Crystal, Symmetry, Functional, Calculated E_g [eV]
GaAlTe2Se, "Cmc21, No. 36", DD-r2SCANH, 1.5